HSE06 on r²SCAN geometries predicts that an In atom (bonded to 6 O; 3.84 Å from the defect) at interstitial H (charge -1; as a hydroxyl; nearest metals In at 2.6 Å, In at 2.8 Å, In at 2.8 Å, In at 2.8 Å and Ga at 2.8 Å) in amorphous indium gallium oxide with an atomic In:Ga ratio of 2:1 (remark: such values missed their lab check, which had only other elements; a learned potential made the glass; metals trap two of the electrons, and in HSE06 such forms are almost never as stable as charge +1; includes a lasting rearrangement of the glass) has a ¹¹⁵In NQCC (C_Q) of -297 MHz. r²SCAN predicts that an In atom (neighbours O at 2.16, 2.16, 2.17, 2.20 and 2.22 Å; H at 1.85 Å; nearest metal Zn at 3.08 Å; 1.85 Å from the defect) at interstitial H (charge -1; as H on metal; nearest metals In at 1.9 Å, In at 1.9 Å, In at 3.1 Å, In at 3.3 Å and Zn at 3.4 Å) in amorphous In-Zn oxide (In:Zn = 5:1) (remark: such values missed their lab check, which had only other elements; a learned potential made the glass; usually not the lowest form at this charge; the sign means little, as η is near 1) has a ¹¹⁵In NQCC (C_Q) of -117 MHz and an electric field gradient asymmetry parameter of 0.94.